DFT results

orthorhombic Ca2BN2F (Pnma) / r2SCAN / first-neighbor distance r(B–N) 1.32 angstrom / first-neighbor distance r(Ca–N) 2.33 angstrom / first-neighbor distance r(Ca–F) 2.34 angstrom
tetragonal La2Th (I4/mmm) / r2SCAN / first-neighbor distance r(La–Th) 3.55 angstrom